| Compound | Case | Functional | Remark | Result |
|---|---|---|---|---|
| gas-phase ligand exchange W((CH3)3CN)2(N(CH3)2)2 + AlH3 → WH((CH3)3CN)2(N(CH3)2) + AlH2(N(CH3)2) | - | PBE0-D3(BJ)//ωB97X-D3(BJ) (ωB97X-V for some structures) | not checked against measurements | enthalpy of the singlet transition state for step 2 of 2 relative to the separated reactants at 298 K -103.2 kJ/mol |
| the gas-phase ligand exchange WO(CH3)2F2 + Al(CH3)3 → WO(CH3)3F + Al(CH3)2F | - | r²SCAN-D4//ωB97X-D3(BJ) | not checked against measurements | enthalpy of the singlet transition state for step 2 of 2 relative to the separated reactants at 298 K -61.1 kJ/mol |
| the gas-phase oxygen transfer Ru(cymene) + N2O → RuO(cymene) + N2 | cymene: p-cymene | r²SCAN-D4//ωB97X-D3(BJ) (ωB97X-V for some structures) | the same calculation in ωB97M-V missed its lab check on activation energies; a far lower saddle may exist | enthalpy of the transition state at 298 K relative to the separated reactants for step 1 of 2 on the triplet pathway -49.9 kJ/mol |
| the gas-phase ligand exchange Ir(CH3)3F3 + Al(CH3)3 → Ir(CH3)4F2 + Al(CH3)2F | - | PW6B95-D3(BJ)//ωB97X-D3(BJ) | not checked against measurements; part of the path wasn't followed, so the barrier may be higher; strong spin-orbit coupling is left out | transition-state enthalpy at 298 K (relative to the separated reactants, doublet path) -77.4 kJ/mol |
| ligand exchange Pt(acac)2 + SiCl4 → Pt(acac)Cl + SiCl3OC(CH3)(CHC(CH3)(O)) in the gas phase | acac: acetylacetonate | PBE0-D3(BJ)//ωB97X-D3(BJ) | not checked against measurements | enthalpy of the singlet transition state for step 1 of 2 relative to the separated reactants at 298 K 121.6 kJ/mol |
| gas-phase oxygen transfer Cu(acac) + N2O → CuO(acac) + N2 | acac: acetylacetonate | r²SCAN-D4//ωB97X-D3(BJ) | the same calculation in ωB97M-V missed its lab check on activation energies; a far lower saddle may exist | enthalpy of the transition state at 298 K relative to the separated reactants for step 2 of 2 on the triplet pathway 39.4 kJ/mol |
| gas-phase formation of In(C2H5)3 and Zn(C2H5)F from In(C2H5)2F and Zn(C2H5)2 via ligand exchange | - | r²SCAN-D4//ωB97X-D3(BJ) | not checked against measurements; the saddle lies below the separated products; part of the path wasn't followed, so the barrier may be higher | enthalpy of activation at 298 K measured from the separated reactants along the singlet path -56.7 kJ/mol |
| gas-phase reaction Pt(CH3)2(COD) + GeH4 → PtH(CH3)(COD) + GeH3CH3 | cod: 1,5-cyclooctadiene | PW6B95-D3(BJ)//ωB97X-D3(BJ) | not checked against measurements | enthalpy of the singlet transition state for step 2 of 2 relative to the separated reactants at 298 K 119.8 kJ/mol |
| gas-phase formation of Ti(C2H5)(CH3)Cl2 and Al(C2H5)2Cl from Ti(CH3)Cl3 and Al(C2H5)3 via ligand exchange | - | PW6B95-D3(BJ)//ωB97X-D3(BJ) | not checked against measurements; DFT didn't confirm the whole path; a lower saddle may exist | enthalpy of the singlet transition state for step 1 of 2 relative to the separated reactants at 298 K -34.0 kJ/mol |
| the gas-phase ligand exchange MoOF4 + TiCl4 → MoOClF3 + TiCl3F | - | ωB97M-V//ωB97X-D3(BJ) | not checked against measurements; part of the path wasn't followed, so the barrier may be higher | enthalpy of activation at 298 K measured from the separated reactants along the singlet path 19.7 kJ/mol |
| the gas-phase protolysis Co(EtCp)2 + HI → Co(EtCp)I + EtCpH | EtCpH: 1-ethylcyclopentadiene | ωB97M-V//ωB97X-D3(BJ) | this method missed its lab check on activation energies | transition-state enthalpy (298 K, doublet, step 1 of 2) relative to infinitely separated reactants 51.9 kJ/mol |
| vapor-phase SiF2 insertion into a bond of RuCl2(CO)3 producing Ru(SiClF2)Cl(CO)3 | - | PW6B95-D3(BJ)//ωB97X-D3(BJ) (ωB97X-V for some structures) | the same calculation in ωB97M-V missed its lab check on activation energies; part of the path wasn't followed, so the barrier may be higher | enthalpy of the singlet transition state for step 2 of 2 relative to the separated reactants at 298 K -223.5 kJ/mol |